Computed values

monoclinic HfO2 (P2_1/c), scandium–vacancy defect pair (Sc_Hf–V_O), O site surrounded by 4 Hf atoms averaging 2.20 Å away, m_tot(q = -1) = 0 μB, m_tot(q = -2) = 1 μB | HSE06 (remark: the pair isn't bound at some charges; such values missed their lab check) | lattice relaxation energy in charge state -1, starting from the relaxed structure of charge state -2 0.76 eV | mean number of phonons emitted (Huang–Rhys factor) on relaxing in charge state -1 from the charge -2 geometry 19 | ħω_eff, charge state q = -1, along the -1/-2 configuration coordinate 29 meV | ħω_eff, charge state q = -2, along the -1/-2 configuration coordinate 28 meV